First-principles data

- Mg2SnGeN4 (Pc, No. 7): PBEsol+D3 m_e* 0.19 mₑ
- Ba3ZrSn2O9 (P-3m1, No. 164): DFT-PBE m_e* 0.32 mₑ
- Cs2SrV4O12 (P4/mmm, No. 123), uniaxial strain ∥ [001]: +3%: AM05 m_e* 2.34 mₑ
- Hf2TiSiO8 (I-4m2, No. 119): mBJ m_e* 2.20 mₑ
- Si2CGe (I-42d), +1% biaxial strain in the (001) plane: GFN1-xTB (tight binding) m_e* 0.32 mₑ
- BaPbTi2O6 (Pmm2, No. 25), shear strain of +4.5% between the [001] and [010] directions: DFT-PBEsol m_e* 0.73 mₑ
- pyrite-type magnesium ditelluride: PBE+D3 m_e* 0.43 mₑ
- Sr2OCl2 (Cmmm, No. 65), at a pressure of 6 GPa: DFT-r2SCAN m_e* 0.60 mₑ
- Ga3P2As (P3m1, No. 156): rSCAN (remark: doubtful) m_e* 0.20 mₑ
- NaLiS2 (P-6m2): PBEsol+D3(BJ) m_e* 0.55 mₑ
- alpha-Ga4GeO8 (C2/m), +2% biaxial strain in the (010) plane: DFT-PBEsol m_e* 0.25 mₑ
- Na5InSe2S2 (P21, No. 4), uniaxial strain ∥ [001]: +0.5%: DFT-PBEsol m_e* 0.23 mₑ
- zirconium germanate (Pmma, No. 51): PBE+rVV10L m_e* 0.41 mₑ
- zinc sulfate (F-43m, No. 216), at a pressure of 3 GPa: DFT-PBE m_e* 0.52 mₑ
- La2PbS4 (I-42d, No. 122), ε_biax = -2.4% in the (110) plane, all other strains zero: DFT-PBEsol (remark: doubtful) m_e* 0.48 mₑ
- HfZr3O8 (P-4m2, No. 115): DFT-PBEsol m_e* 0.82 mₑ
- Ga6AlP3As4 (R3m), -1.5% uniaxial strain along [11-20]: DFT-PBEsol m_e* 0.14 mₑ
- HfGeSi2O8 (P3m1), at 1.5 GPa: DFT-PBEsol m_e* 0.64 mₑ
- La2YAlO6 (P3m1, No. 156): DFT-PBEsol m_e* 0.60 mₑ
- Hf2ZrSnS8 (I-42m, No. 121): DFT-PBE m_e* 0.63 mₑ
- 27R-silicon carbide, ε_biax = +3% in the (0001) plane: DFT (LDA) m_e* 0.36 mₑ; vs experimental value: unstrained SiC (α, wurtzite, P63mc): electron mass 0.6 m_e
- BaCaTi2O6 (P4/mmm), on the lattice of BaCaHf2O6: DFT-r2SCAN (remark: doubtful) m_e* 0.71 mₑ
- PbCdSn2S4 (C2/m, No. 12), ε_biax = -0.75% in the (100) plane: DFT-PBEsol (remark: doubtful: the gap is so narrow that the bands may be inverted) m_e* 0.24 mₑ
- TiWO5 (I4mm, No. 107): SCAN (remark: doubtful) m_e* 0.42 mₑ
- TlNaI2 (P4/mmm, No. 123): WC m_e* 0.44 mₑ
- Sr2TiSnO6 (Fm-3m, No. 225), ε_biax = +2% in the (001) plane: DFT-PBE m_e* 2.52 mₑ
- In2BiSe4 (P4/nnc, No. 126): DFT-r2SCAN m_e* 0.32 mₑ
- Pb2MoWO8 (I-4, No. 82), -3% strain along [110], no Poisson relaxation: DFT-PBEsol (remark: doubtful) m_e* 1.13 mₑ
- Sc2InGaO6 (R3, No. 146), ε_biax = +1% in the (0001) plane: DFT (LDA) m_e* 0.44 mₑ
- SnGeSe2 (Cmc21, No. 36): rev-vdW-DF2 (remark: doubtful: the gap is so narrow that the bands may be inverted) m_e* 0.22 mₑ
- GaB2N2P (Amm2): mBJ m_e* 0.51 mₑ
- Sc3InAlN5 (R3m, No. 160): DFT-PBEsol m_e* 0.36 mₑ